According to ωB97X-D3(BJ), NiCl2(g) + (CH3)2NNH2(g) → Ni(CH3N(CH3)NH)Cl(g) + HCl(g) (remark: a ground state's spin is unsure) has a Ni–N internuclear separation for the new bond in the first-listed product of 1.80 Å, a Ni-N Mayer BO (bond formed, product 1) of 1.27 and a q_Hirshfeld(Ni) in product 1 of 0.29 e.